{"formula": "W2MoS9", "sg": "Cmmm", "case": "at p = 0.5 GPa", "xc": "r2SCAN", "volume [Å³/atom]": 27.4}